At the r2SCAN+rVV10 level, the reaction [C3H4F3S]* + MoO2Cl2 → Cl* + [C3H4F3S]MoO2Cl at a full inhibitor layer of CF3C2H4SH (bound by CF3C2H4SH + NH2* → C3H4SF3* + NH3; 3.4 per nm²) on amorphous Si3N4 with 4.3 NH2 and 4.3 NH per nm² (1.16 nm² cell) (remark: not checked against measurements; from a constrained structure, not a true saddle; its edge-sharing tetrahedra may be unusually reactive; one patch of a glass that a learned potential made; the slab has a lower form; the true top may be higher) shows an energy of the transition state with respect to the separated reactants of -0.27 eV and an E<sub>a</sub> from the adsorbed state of 0.28 eV. At the r2SCAN+rVV10 level, the reaction Ru(tmm)(CO)3 → C7H5O3Ru* + H* (by C-H scission; Ru(tmm)(CO)3 = tricarbonyl(trimethylenemethane)ruthenium) at a full inhibitor layer of butanal (bound by butanal → C4H7O* + ½ H2; 4.0 per nm²) on W (110), bare (1.48 nm² cell) (remark: not checked against measurements; an unconfirmed saddle; the inhibitors move aside, over an unknown barrier) shows an energy of the transition state with respect to the separated reactants of 1.71 eV, an E<sub>a</sub> from the adsorbed state of 2.15 eV and a transition-state energy difference between the inhibited and uninhibited surfaces (inhibited − uninhibited, each at its best site) of 7.49 eV. According to rev-vdW-DF2//r2SCAN+rVV10, the reaction [C6H6N]* + HfCp(NMe2)3 → NMe2* + [C6H6N]Hf(C5H5)(NMe2)2 (HfCp(NMe2)3 = (cyclopentadienyl)tris(dimethylamido)hafnium) at a full inhibitor layer of aniline (bound by aniline → C6H6N* + ½ H2; 5.4 per nm²) on Cu (111), bare (1.48 nm² cell) (remark: not checked against measurements; a surface atom is drawn up, over an unknown barrier; an inhibitor lifts off the surface, over an unknown barrier; from a constrained structure, not a true saddle) has an energy of the transition state with respect to the separated reactants of 2.19 eV and an E<sub>a</sub> from the adsorbed state of 2.72 eV. At the r2SCAN+rVV10 level, the reaction O-H* + Ru(tmm)(CO)3 → O-Ru(CO)3(tmm·H)* (Ru(tmm)(CO)3 = tricarbonyl(trimethylenemethane)ruthenium) at a full inhibitor layer of acetic acid (bound by AcOH + OH* → C2H3O2* + H2O; 3.4 per nm²) on amorphous SiO<sub>2</sub> with 4.1×10¹⁴ OH/cm² (1.45 nm² cell) (remark: not checked against measurements; an unconfirmed saddle; one patch of a glass that a learned potential made; the slab has a lower form) shows an energy of the transition state with respect to the separated reactants of 1.25 eV, an E<sub>a</sub> from the adsorbed state of 1.86 eV and a transition-state energy difference between the inhibited and uninhibited surfaces (inhibited − uninhibited, each at its best site) of 1.08 eV. At the ωB97M-V//r2SCAN+rVV10 level, the reaction O-[C3H9Si]* + Hf(NMe2)4 → O-Hf(NMe2)3* + [C3H9Si]NMe2 (Hf(NMe2)4 = tetrakis(dimethylamido)hafnium) at a full inhibitor layer of (dimethylamino)trimethylsilane (bound by SiMe3(NMe2) + H* → SiC3H9* + C2H7N; 2.7 per nm²), less one molecule per cell, on amorphous Al<sub>2</sub>O<sub>3</sub> with 7.2×10¹⁴ OH/cm² (1.11 nm² cell) (remark: not checked against measurements; one patch of a glass that a learned potential made; the slab has a lower form) shows an energy of the transition state with respect to the separated reactants of -0.17 eV, an E<sub>a</sub> from the adsorbed state of 1.00 eV, a reaction energy before product desorption, relative to the separated reactants of -0.99 eV and an overall energy change of reaction from isolated reactants to isolated products of -0.51 eV. According to rev-vdW-DF2//r2SCAN+rVV10, the reaction HfCp(NMe2)3 → C11H22HfN3* + H* (by C-H scission; HfCp(NMe2)3 = (cyclopentadienyl)tris(dimethylamido)hafnium) at a full inhibitor layer of CF3COOH (bound by CF3COOH → C2O2F3* + ½ H2; 6.3 per nm²) on Ru (0001), bare (1.57 nm² cell) (remark: not checked against measurements; from a constrained structure, not a true saddle; the inhibitors move aside, over an unknown barrier) has an energy of the transition state with respect to the separated reactants of 4.90 eV and a transition-state energy difference between the inhibited and uninhibited surfaces (inhibited − uninhibited, each at its best site) of 7.23 eV. According to r2SCAN+rVV10, the reaction [C5H4N]* + Ru(EtCp)(dmpd) → dmpd* + [C5H4N]Ru(EtCp)* (Ru(EtCp)(dmpd) = (2,4-dimethylpentadienyl)(ethylcyclopentadienyl)ruthenium) at a full inhibitor layer of pyridine (bound by pyridine → C5H4N* + ½ H2; 4.5 per nm²) on pristine TiN(100) (1.78 nm² cell) (remark: not checked against measurements; from a constrained structure, not a true saddle) has an energy of the transition state with respect to the separated reactants of 6.80 eV and an E<sub>a</sub> from the adsorbed state of 7.44 eV.